{"compound": "Sn-O bond breaking by acid hydrolysis (H₃O⁺, aqueous) in the Sn(OH)₃-OSn(OH)₃ cluster model of SnO₂", "system": "with 2 extra water molecules treated explicitly, 1 mol L⁻¹ etchant, via hydrolysis", "method": "PBE0-D3(BJ)/SMD//B3LYP-D4", "remark": "this method missed its lab check; in ωB97M-V/SMD it lies below a neighboring minimum, so is no barrier from that side; includes the metal's uptake of water; the metal may hold too few waters; forms with a further bridge, which can be much lower, were left out", "Gibbs energy of activation Δ‡G from separated reactants (tin–oxygen bond cleavage, T = 25 °C) [kJ mol⁻¹]": -28.2}
{"compound": "oxidation of GeH₂(OH)–SnH₃ (GeSn model cluster) at the Ge–Sn bond by CH3COOOH(aq)", "system": "microsolvated by 3 additional waters, 1 mol/L etchant, concerted oxidation", "method": "LC-ωPBE-D3(BJ)/SMD//B3LYP-D4", "remark": "this method missed its lab check", "ΔG‡ (separated-reactant reference), Ge-O and Sn-O formation with Ge-Sn and O-O rupture and H transfer, 25 °C [kJ mol⁻¹]": 132.5}
{"compound": "the aqueous oxidation of the Ge-Ge bond of Ge(GeH3)2(OH)-GeH3 (a cluster model of germanium) by H2O2", "system": "3 further explicit waters, etchant at 1 mol/L, one-step oxidation", "method": "r²SCAN-D4/SMD//B3LYP-D4", "remark": "this method missed its lab check", "relative Gibbs energy of the TS referenced to separated reactants (2 Ge-O bonds formed, Ge-Ge bond broken, O-O bond broken, 25 °C) [kJ mol⁻¹]": 110.8}